{"formula": "trigonal Pt1 Se4 Ta1", "sg": "P3̄m1, #164", "case": "substitutional iodine on the selenium site (I_Se) (next to 3 Pt), 1 out of 16", "xc": "r²SCAN", "density of electronic states g(E) within roughly 0.4 eV on either side of the Fermi level [states/eV per atom]": 0.421}
{"formula": "orthorhombic Ni1 Pd1 Si1", "sg": "Amm2, #38", "xc": "DFT-LDA", "density of electronic states g(E) within roughly 0.4 eV on either side of the Fermi level [states/eV per atom]": 0.267}
{"formula": "monoclinic Hf1 Si8 Ti1 Zr2", "sg": "Cm, #8", "xc": "GGA-PBE", "density of electronic states g(E) within roughly 0.4 eV on either side of the Fermi level [states/eV per atom]": 0.268}
{"formula": "orthorhombic C6 Li1", "sg": "Cmmm, #65", "case": "substitutional boron on the carbon site (B_C), 1 out of 24", "xc": "r²SCAN", "density of electronic states g(E) within roughly 0.4 eV on either side of the Fermi level [states/eV per atom]": 0.138}
{"formula": "Y3Pd4", "sg": "R-3", "case": "neutral Pd vacancy (site 1 of 3), 28-atom cell", "xc": "GGA-PBEsol", "density of electronic states g(E) within roughly 0.4 eV on either side of the Fermi level [states/eV per atom]": 0.569}
{"formula": "tetragonal Ca3 La1 Si8", "sg": "P4̄m2, #115", "case": "neutral vacant silicon site (Va_Si) (site 1 of 4), 24-atom supercell", "xc": "PW91", "density of electronic states g(E) within roughly 0.4 eV on either side of the Fermi level [states/eV per atom]": 0.317}
{"formula": "trigonal Cd2 Ni5 Zn5", "sg": "P3̄m1, #164", "xc": "r²SCAN", "density of electronic states g(E) within roughly 0.4 eV on either side of the Fermi level [states/eV per atom]": 0.616}
{"formula": "monoclinic Ag2 Mg5 Zn5", "sg": "Pm, #6", "xc": "GGA-PBE", "density of electronic states g(E) within roughly 0.4 eV on either side of the Fermi level [states/eV per atom]": 0.316}
{"formula": "orthorhombic C4 Nb1 Ta2 Ti1", "sg": "Cmmm, #65", "case": "substitutional germanium on the carbon site (Ge_C) (next to 1 Nb, 4 Ta and 1 Ti), x_Ge = 12.5%", "xc": "DFT-LDA", "density of electronic states g(E) within roughly 0.4 eV on either side of the Fermi level [states/eV per atom]": 0.332}
{"formula": "Mn₂AlB₂ MAB phase", "sg": "Cmmm, #65", "case": "substitutional iron on the manganese site (Fe_Mn), 1 out of 10", "xc": "GGA-PBE", "density of electronic states g(E) within roughly 0.4 eV on either side of the Fermi level [states/eV per atom]": 0.548, "spin polarisation near the Fermi level [%]": 24.30, "total spin magnetic moment of the cell [μ_B]": 5.219, "highest spin moment of any atom [μ_B]": 1.313}
{"formula": "monoclinic N5 Ti3 Zr2", "sg": "C2/m, #12", "xc": "GGA-PBEsol", "density of electronic states g(E) within roughly 0.4 eV on either side of the Fermi level [states/eV per atom]": 0.400}
{"formula": "rhombohedral Al8 C3 N4", "sg": "R3̄m, #166", "xc": "GGA-PBEsol", "density of electronic states g(E) within roughly 0.4 eV on either side of the Fermi level [states/eV per atom]": 0.095}
{"formula": "trigonal C1 Ta1 V1", "sg": "P3m1, #156", "case": "neutral tantalum-on-vanadium antisite defect (Ta_V), 27-atom supercell", "xc": "r²SCAN", "density of electronic states g(E) within roughly 0.4 eV on either side of the Fermi level [states/eV per atom]": 0.390}
{"formula": "trigonal C1 Si3", "sg": "P3m1, #156", "case": "substitutional nitrogen on the carbon site (N_C) (site 1 of 3), x_N = 8.33%", "xc": "DFT-LDA", "density of electronic states g(E) within roughly 0.4 eV on either side of the Fermi level [states/eV per atom]": 0.212}
{"formula": "triclinic C1 Hf2 N1", "sg": "P1̄, #2", "case": "substitutional titanium on the hafnium site (Ti_Hf) (next to 2 C and 4 N), 1 out of 16", "xc": "r²SCAN", "density of electronic states g(E) within roughly 0.4 eV on either side of the Fermi level [states/eV per atom]": 0.230}
{"formula": "Ti2SiGe", "sg": "C2/m", "case": "Ga substituting for Si, 1 in 7", "xc": "GGA-PBEsol", "density of electronic states g(E) within roughly 0.4 eV on either side of the Fermi level [states/eV per atom]": 0.626}
{"formula": "orthorhombic Hg1 Sn1 Ti2", "sg": "Pmmm, #47", "case": "substitutional bismuth on the tin site (Bi_Sn), x_Bi = 12.5%", "xc": "DFT-LDA", "density of electronic states g(E) within roughly 0.4 eV on either side of the Fermi level [states/eV per atom]": 0.803}
{"formula": "NiCu", "sg": "Pm-3m", "case": "Ge substituting for Cu, 6.25% Ge", "xc": "LDA (VWN)", "density of electronic states g(E) within roughly 0.4 eV on either side of the Fermi level [states/eV per atom]": 0.803}
{"formula": "trigonal Mo3 N4 W1", "sg": "P3̄m1, #164", "case": "neutral oxygen in an interstitial position (Oᵢ), 32-atom supercell", "xc": "GGA-PBE", "density of electronic states g(E) within roughly 0.4 eV on either side of the Fermi level [states/eV per atom]": 0.396}
{"formula": "rhombohedral C2 Nb1 Ta1", "sg": "R3̄m, #166", "case": "substitutional tungsten on the niobium site (W_Nb), 1 out of 7", "xc": "GGA-PBEsol", "density of electronic states g(E) within roughly 0.4 eV on either side of the Fermi level [states/eV per atom]": 0.345}
{"formula": "trigonal Hf1 Se4 Ti1", "sg": "P3̄m1, #164", "xc": "r2SCAN+rVV10", "remark": "doubtful: the average over energy may be far from the value at the Fermi level itself, and can even change the other way", "density of electronic states g(E) within roughly 0.4 eV on either side of the Fermi level [states/eV per atom]": 0.162}
{"formula": "hexagonal Bi1 Mn1", "sg": "P6₃/mmc, #194", "case": "(112̄0)-oriented surface, t_film = 6.5 Å", "xc": "GGA-PBE", "density of electronic states g(E) within roughly 0.4 eV on either side of the Fermi level [states/eV per atom]": 0.624, "spin polarisation near the Fermi level [%]": -17.78, "highest spin moment of any atom [μ_B]": 3.668}
{"formula": "monoclinic Al5 Cu3", "sg": "Pm, #6", "case": "substitutional silver on the copper site (Ag_Cu) (next to 9 Al and 3 Cu), x_Ag = 16.7%", "xc": "GGA-PBEsol", "density of electronic states g(E) within roughly 0.4 eV on either side of the Fermi level [states/eV per atom]": 0.330}
{"formula": "orthorhombic Al3 Ni1 Ru2", "sg": "Cmmm, #65", "case": "substitutional iron on the ruthenium site (Fe_Ru), x_Fe = 12.5%", "xc": "GGA-PBE", "remark": "doubtful", "density of electronic states g(E) within roughly 0.4 eV on either side of the Fermi level [states/eV per atom]": 0.357}
{"formula": "cubic C2 Cd1 Mg1 Sc6", "sg": "Fm3̄m, #225", "xc": "GGA-PBEsol", "remark": "doubtful", "density of electronic states g(E) within roughly 0.4 eV on either side of the Fermi level [states/eV per atom]": 0.972}
{"formula": "hexagonal Al1 C2 W3", "sg": "P6₃/mmc, #194", "case": "substitutional chromium on the tungsten site (Cr_W) (3-fold site), x_Cr = 16.7%", "xc": "r²SCAN", "density of electronic states g(E) within roughly 0.4 eV on either side of the Fermi level [states/eV per atom]": 0.650}
{"formula": "anti-Th3P4-type La₄Sb₃", "xc": "GGA-PBE", "remark": "doubtful", "density of electronic states g(E) within roughly 0.4 eV on either side of the Fermi level [states/eV per atom]": 0.953}
{"formula": "cubic Ga4 Mn1", "sg": "Im3̄m, #229", "case": "neutral gallium-on-manganese antisite defect (Ga_Mn), 30-atom supercell", "xc": "optB88-vdW", "density of electronic states g(E) within roughly 0.4 eV on either side of the Fermi level [states/eV per atom]": 0.437, "spin polarisation near the Fermi level [%]": 9.60, "total spin magnetic moment of the cell [μ_B]": 1.885, "highest spin moment of any atom [μ_B]": 1.062}
{"formula": "rhombohedral Ge2 Pb1 Si1", "sg": "R3m, #160", "case": "substitutional bismuth on the lead site (Bi_Pb), 1 out of 7", "xc": "DFT-LDA", "density of electronic states g(E) within roughly 0.4 eV on either side of the Fermi level [states/eV per atom]": 0.158}
{"formula": "orthorhombic C2 Hf3 N1", "sg": "Immm, #71", "xc": "GGA-PBEsol", "density of electronic states g(E) within roughly 0.4 eV on either side of the Fermi level [states/eV per atom]": 0.180, "highest Gamma-point phonon wavenumber of the calculated cell [cm^-1]": 652.0, "direction-averaged ωp [eV]": 5.744, "direction-averaged resistivity scaling figure of merit (ρ0λ) [10⁻¹⁶ Ω m²]": 13.54, "excess enthalpy over a mechanical mixture of Fm3̄m HfN and Fm3̄m HfC [meV/atom]": -62.05}
{"formula": "orthorhombic Al2 Be1 Ni3", "sg": "Cmmm, #65", "case": "neutral beryllium-on-nickel antisite defect (Be_Ni) (12-fold site), 24-atom supercell", "xc": "LAK", "density of electronic states g(E) within roughly 0.4 eV on either side of the Fermi level [states/eV per atom]": 0.424}
{"formula": "trigonal Cu1 O2 Zn1", "sg": "P3m1, #156", "case": "substitutional nitrogen on the oxygen site (N_O) (site 2 of 6), 1 out of 18", "xc": "GGA-PBEsol", "density of electronic states g(E) within roughly 0.4 eV on either side of the Fermi level [states/eV per atom]": 0.764}